First-principles data

| Crystal | System | Theory | Remark | ⁶⁷Zn C_Q [MHz] | EFG asymmetry parameter η |
|---|---|---|---|---|---|
| a-GaZnO (Ga:Zn = 1:5) | Zn atom (bonded to 5 O; 3.70 Å from the defect) at interstitial H (charge -1; as a hydroxyl; nearest metals Zn at 2.5 Å, Zn at 2.5 Å, Zn at 2.6 Å, Zn at 2.6 Å and Zn at 2.9 Å) | r2SCAN meta-GGA | such values missed their lab check; a learned potential made the glass; it may ionize in a larger cell; metals trap two of the electrons, and in HSE06 such forms are almost never as stable as charge +1; includes a lasting rearrangement of the glass | -35.4 | 0.52 |
| a-InZnO (In:Zn = 1:5) | Zn atom (bonded to 4 O at 1.93 to 2.00 Å), defect-free, quenched sample 3 | r2SCAN meta-GGA | such values missed their lab check; a learned potential made the glass | 9.9 | 0.52 |